Calculated properties

compound	symmetry	case	theory	result
Fe5Co3	#229	j: 1.3, double counting: fixed, bands: r2scan, kelvin: 600	r2SCAN+DMFT at 600 K with J = 1.3 eV and a fixed double counting	relative change in ρ at one-tenth of the assumed scattering rate 6 %; DMFT power factor in the paramagnetic state at 600 K 0.0 μW/(cm K²); electronic contribution to the thermal conductivity of the paramagnetic phase at 600 K (DMFT) 12.8 W m-1 K-1
FeAsTe	#14	-	r2SCAN+rVV10	enthalpy of formation -0.15 eV per atom